DFT results

| crystal | space group | case | theory | thickness giving an optical density (OD) of 3 at a wavelength of 193 nm [nm] | film RI at 193 nm | k_film(193 nm) |
|---|---|---|---|---|---|---|
| Fe5W4B6 | #127 | gap: HSE06 | r2SCAN, with independent particles | 48 | 2.07 | 2.17 |
| Nb4Ta6O7 | #123 | gap: HSE06 | PBEsol, with independent particles | 49 | 1.56 | 2.19 |
| BaOs4B4 | P42/n | gap: HSE06 | r2SCAN, with independent particles | 57 | 1.75 | 1.87 |
| ZnAs2Cl2 | #166 | gap: HSE06 | r2SCAN with the gap of HSE06, with independent particles | 83 | 2.16 | 1.26 |
| Nb4SiSb2 | #140 | gap: HSE06 | r2SCAN, with independent particles | 44 | 1.87 | 2.40 |
| Sc12Ni3N12H2 | #71 | gap: HSE06 | r2SCAN, with independent particles | 68 | 2.23 | 1.53 |
| SnIrMn | #63 | gap: HSE06 | r2SCAN, with independent particles | 50 | 1.70 | 2.14 |